Computed values

tantalum diffusion along the (001) Σ5 twist boundary in fcc Rh by RPBE (remark: the same calculation in r2SCAN missed its lab check) → E_seg relative to the most stable bulk Rh site (negative = bound) -0.17 eV
amorphous indium tungsten oxide (In:W = 14:1 in atomic ratio) with interstitial hydrogen, mean across sites by DD-PBE0 + transition-state theory with r2SCAN prefactors (remark: a learned potential made the glass; not checked against measurements; in r2SCAN it would probably ionise first at most sites) → log10 of the hop rate (s⁻¹) for the lowest-barrier H jump between metal atoms, charge state -1, 100 °C 0.8, log10 of the hop rate (s⁻¹) for the lowest-barrier H jump between metal atoms, charge state -1, 250 °C 4.3, log10 of the hop rate (s⁻¹) for the lowest-barrier H jump between metal atoms, charge state -1, 400 °C 6.3